First-principles data

amorphous SiO2 surface at a coverage of 4.1 OH per nm², C atom (in a molecule with no bond to the surface; bonded to 3 H and N; one of 3 alike) of intact adsorbed NMe3, coverage 0.69 per nm²
functional: r²SCAN ΔSCF on r²SCAN+rVV10 geometries
remark: its lab check passed, but had no case like this; one small patch, and a learned potential made the glass; the surface is metastable, as it has a lower form; at best metastable, as a reacted form is lower
C 1s XPS peak position on a binding-energy scale zeroed at the adsorbate-free surface's vacuum level and calibrated with one measured line: 291.85 eV